When cubic GaBa$_{2}$SbO$_{6}$ (#225) (evaluated at temperature T = 600 K) is calculated with r2SCAN, the frequency below which heat is carried (50%) is 83 cm-1 and the frequency below which heat is carried (90%) is 325 cm-1.
When orthorhombic InYBa$_{2}$Se$_{5}$ (#36) (evaluated at temperature T = 600 K) is calculated with r²SCAN+rVV10, the frequency below which heat is carried (50%) is 36 cm-1 and the frequency below which heat is carried (90%) is 92 cm-1.
When SrLa3Mn3CrO12 (R3) (at 300 K) is calculated with r²SCAN+U, the frequency below which heat is carried (50%) is 84 cm-1 and the frequency below which heat is carried (90%) is 372 cm-1.
We ran r2SCAN on Ag2CoCr2S6 (C2/m) (at 300 K) and found that its frequency below which heat is carried (50%) is 72 cm-1 and its frequency below which heat is carried (90%) is 159 cm-1.
We ran r2SCAN on monoclinic BaVO$_{6}$P (#14) (evaluated at temperature T = 300 K) and found that its frequency below which heat is carried (50%) is 44 cm-1 and its frequency below which heat is carried (90%) is 172 cm-1.
When Ba2Ag(PO4)2 (C2/m) (at 600 K) is calculated with r2SCAN, the frequency below which heat is carried (50%) is 44 cm-1 and the frequency below which heat is carried (90%) is 134 cm-1.
We ran r2SCAN on cubic MnCo$_{4}$Se$_{8}$ (#216) (evaluated at temperature T = 600 K) and found that its frequency below which heat is carried (50%) is 42 cm-1 and its frequency below which heat is carried (90%) is 90 cm-1.
We ran r2SCAN on wurtzite MnS (evaluated at temperature T = 300 K) and found that its frequency below which heat is carried (50%) is 49 cm-1 and its frequency below which heat is carried (90%) is 86 cm-1.